DFT results

At the HSE level, antimony substituting for germanium (Sb_Ge) (site 1 of 4) in monoclinic Ni2YLaGe4 (C2) (1-in-16 replacement) shows a substitutional energy of 0.30 eV.